compound  symmetry  case  functional  remark  energy of formation [eV per atom]
Sc₂IrCoGa₄ intermetallic  Amm2  -  BLYP  doubtful: it includes the strain energy of another functional's geometry  -0.53
HfSn₂S₂Se₄  Cm  -  optPBE-vdW  doubtful: it includes the strain energy of another functional's geometry  -0.71
CoMnNi₄ intermetallic  Pm  -  PET-OMat-S (machine-learned potential)  -  -0.01
MgLa2SiS6  R-3  -  HSE06  -  -1.60
TiSTe  R-3m  -  rev-vdW-DF2  -  -1.11
InGaCdO₄ (indium gallium cadmium oxide)  R3m  -  LDA  doubtful: it includes the strain energy of another functional's geometry  -1.71
ZrNi2Sb  Fm-3m  -  r2SCAN  doubtful: it includes the strain energy of another functional's geometry  -0.44
Au3TaSe4  Imm2  -  PET-OMat-S (machine-learned potential)  doubtful: it relaxed to a cell whose proportions differ from the given one's by over 8%  -0.24
Sr₂RuSe₄ (strontium ruthenium selenide)  I4/mmm  -  LDA  -  -1.07
ScAu6Zn  C2/m  C2/m order  MACE-MPA-0 (machine-learned potential)  -  -0.32
UAsSb  P4/nmm  -  PBEsol+D3(BJ)  doubtful: it includes the strain energy of another functional's geometry  -0.40
Pb₃CdSe₄ (lead cadmium selenide)  Amm2  -  vdW-DF3-opt1  doubtful: it includes the strain energy of another functional's geometry  -0.47